DFT results

1. orthorhombic Zr₄BN in Imma, (101) surface: the study of adsorption in BEEF-vdW (on RPBE's structures) standard deviation of the hydrogen adsorption energy over the BEEF-vdW ensemble 0.13 eV, BEEF-vdW uncertainty in the adsorption energy of OH 0.34 eV, standard deviation of E_ads(H) − E_ads(OH) over the BEEF-vdW ensemble 0.22 eV
2. tetragonal Ti₂VMo₂ in I4/mmm, (001) surface, slab: large: the study of adsorption in BEEF-vdW (on RPBE's structures) standard deviation of the hydrogen adsorption energy over the BEEF-vdW ensemble 0.06 eV
3. monoclinic Ti₅VC₃ in C2/m, (001) surface, slab: large: the study of adsorption in BEEF-vdW (on RPBE's structures) standard deviation of the hydrogen adsorption energy over the BEEF-vdW ensemble 0.09 eV
4. BiNi4O8 in R-3m, (0001) surface: the study of adsorption in BEEF-vdW (on RPBE's structures) standard deviation of the hydrogen adsorption energy over the BEEF-vdW ensemble 0.19 eV, standard deviation of the oxygen adsorption energy over the BEEF-vdW ensemble 0.49 eV, BEEF-vdW ensemble standard deviation of E_ads(H) − E_ads(O) 0.63 eV
5. SmRhBi in Pnma, (210) surface: the study of adsorption in BEEF-vdW (on RPBE's structures) standard deviation of the hydrogen adsorption energy over the BEEF-vdW ensemble 0.07 eV, BEEF-vdW uncertainty in the adsorption energy of OOH 0.40 eV, standard deviation of E_ads(H) − E_ads(OOH) over the BEEF-vdW ensemble 0.37 eV
6. tetragonal Zr₄CoCu in P4/mcc, (100) surface: the study of adsorption in BEEF-vdW (on RPBE's structures) standard deviation of the hydrogen adsorption energy over the BEEF-vdW ensemble 0.09 eV
7. half-Heusler MgCuBi, (110) surface: the study of adsorption in BEEF-vdW (on RPBE's structures) standard deviation of the hydrogen adsorption energy over the BEEF-vdW ensemble 0.08 eV, BEEF-vdW uncertainty in the adsorption energy of CH₃ 0.12 eV, standard deviation of E_ads(H) − E_ads(CH₃) over the BEEF-vdW ensemble 0.07 eV
8. rhombohedral HfTaC₂ in R3̄m, (101̄4) surface: the study of adsorption in BEEF-vdW (on RPBE's structures) standard deviation of the hydrogen adsorption energy over the BEEF-vdW ensemble 0.11 eV
9. tetragonal YZrPb in P4/nmm, (001) surface: the study of adsorption in BEEF-vdW (on RPBE's structures) standard deviation of the hydrogen adsorption energy over the BEEF-vdW ensemble 0.10 eV
10. IrSn2 in Fm-3m, (111) surface: the study of adsorption in BEEF-vdW (on RPBE's structures) standard deviation of the hydrogen adsorption energy over the BEEF-vdW ensemble 0.11 eV, BEEF-vdW uncertainty in the adsorption energy of CO 0.22 eV, standard deviation of E_ads(H) − E_ads(CO) over the BEEF-vdW ensemble 0.16 eV
11. γ-iron disilicide, (111) surface: the study of adsorption in BEEF-vdW (on RPBE's structures) standard deviation of the hydrogen adsorption energy over the BEEF-vdW ensemble 0.10 eV, BEEF-vdW uncertainty in the adsorption energy of CH₃ 0.12 eV, standard deviation of E_ads(H) − E_ads(CH₃) over the BEEF-vdW ensemble 0.08 eV
12. Ti3WC4 in R-3m, (01-18) surface: the study of adsorption in BEEF-vdW (on RPBE's structures) standard deviation of the hydrogen adsorption energy over the BEEF-vdW ensemble 0.12 eV, BEEF-vdW uncertainty in the adsorption energy of OH 0.33 eV, standard deviation of E_ads(H) − E_ads(OH) over the BEEF-vdW ensemble 0.40 eV